Calculated properties

With r²SCAN, we obtain for HfZr₂N (Cmc2₁, orthorhombic) a surface energy for the energetically favored orientation and termination of 1.74 J/m² and a WF of the most easily formed facet in its most stable termination of 3.33 eV.

Calculations on Sc₆Ir₂O (P2₁/c, monoclinic) with r²SCAN yield a surface energy for the energetically favored orientation and termination of 1.29 J/m² and a WF of the most easily formed facet in its most stable termination of 2.84 eV.